The band of the Mo-H stretch of MoH bonded to three Cl and O (one mode per cell) at the reacting site after the step O-MoCl4* + SiH4 → O-MoHCl3* + SiH3Cl (earlier: MoCl5 binds at O-H and loses Cl as HCl) on (101)-oriented alpha-cristobalite SiO2 with 4.9 Q3 Si-OH surface sites per nm² (1.6 nm² cell) was studied in DFT-PBEsol (remark: the product may have lower forms), where its mean length of the stretching bonds equals 1.668 Å.
Within DFT-PBEsol, the band of the antisymmetric Si-N stretch of NH bonded to two Si (one mode per cell) at the reacting site after the step Ru(dmbd)(CO)3 → Ru(dmbd)(CO)2* + CO (dmbd = 2,3-dimethylbutadiene) on β-Si3N4(0001) with surface densities of 6.0 nm⁻² for NH2 and 6.0 nm⁻² for NH (1.5 nm² cell) (remark: the product may have lower forms) is found to have a mean length of the stretching bonds of 1.716 Å.
Within rev-vdW-DF2, the band of the antisymmetric Ti-N stretch of N bonded to two C and Ti (mixed with the rock of CH3 bonded to N; one mode per cell) at the reacting site after the step Ti(NMe2)4 → Ti(NMe2)3* + NMe2* on Ru(0001), with a quarter layer of O in hcp hollows (2×2) (1.0 nm² cell) (remark: the product may have lower forms) is found to have a mean length of the stretching bonds of 1.944 Å.